| Compound | Space group | Functional | Remark | Result |
|---|---|---|---|---|
| tetragonal Cs$_{2}$POF$_{5}$ | I4mm | DFT (PBEsol) | without LO-TO splitting | highest-frequency Γ mode without LO–TO splitting 1030 cm⁻¹ |
| Ti3VC2Sn2 | P3m1 | PET-OMAD-S (machine-learned potential) | without LO-TO splitting | highest-frequency Γ mode without LO–TO splitting 639 cm⁻¹ |
| Zr2VFe3 | R-3m | DFT (r2SCAN) | doubtful | length of lattice vector a 5.096 angstrom; c lattice constant 12.30 angstrom; mass per unit volume 7.221 g/cm3; average nearest-neighbor distance ⟨d$_{NN}$⟩ 2.668 angstrom; minimum distance from Fe to its nearest neighbors 2.523 angstrom; maximum distance from Fe to its first-shell neighbors 2.974 angstrom |
| AuCa₂N | R3m, rhombohedral | optB88-vdW | - | calculated electronic band gap 0.77 eV |